Simulation summary

Within BEEF-vdW, Hf4CrN4 (I4/m) is found to have a ΔE_f of -1.31 eV/atom.
rhombohedral BaZrN2 (R-3m) was studied in WC (remark: doubtful: it includes the strain energy of another functional's geometry), where its ΔE_f equals -1.27 eV/atom.
Within SevenNet-l3i5 (machine-learned potential), tetragonal FePd4In5 (P4/mmm) is found to have a ΔE_f of -0.33 eV/atom.
trigonal Fe3Al2Sn (P-3m1) was studied in DFT-r2SCAN (remark: doubtful), where its ΔE_f equals 0.11 eV/atom.
Within LAK, monoclinic Bi2RuFeO6 (Cm) (remark: doubtful: it includes the strain energy of another functional's geometry) is found to have a ΔE_f of -1.33 eV/atom.
AuZn2Pb (P4/mmm) was studied in PBEsol+D3(BJ), where its ΔE_f equals 0.04 eV/atom.
orthorhombic MgBe3S3Se (Pmm2) was studied in DFT (LDA), where its ΔE_f equals -1.14 eV/atom.
Within WC, rhombohedral LiAg2PCl6 (R3) is found to have a ΔE_f of -0.87 eV/atom.
monoclinic TaRuCu3Pt (Cm) (Cm-ordered, unlike-pair fraction 33%) was studied in DFT-r2SCAN, where its ΔE_f equals -0.06 eV/atom.
Within mBEEF, Fe3Ge (Pm-3n) is found to have a ΔE_f of -0.16 eV/atom.
orthorhombic Hf3AlP (Cmcm) was studied in r2SCAN+SOC (remark: doubtful: it includes the strain energy of another functional's geometry), where its ΔE_f equals -0.71 eV/atom.
orthorhombic HfRuNiSi2 (Cccm) was studied in DFT-PBEsol, where its ΔE_f equals -0.79 eV/atom.
Within DFT-PBEsol, V4CoSe8 (C2/m) is found to have a ΔE_f of -0.69 eV/atom.
orthorhombic Mg2AgCl5 (Cmcm) was studied in DFT (LDA), where its ΔE_f equals -1.55 eV/atom.
Within DFT-r2SCAN, tetragonal Sc4NiIn3 (P4/mmm) (FM state) is found to have a ΔE_f of -0.55 eV/atom.
cubic LiTlGeF6 (F-43m) was studied in PET-MAD-S 1.6 (machine-learned potential), where its ΔE_f equals -2.67 eV/atom.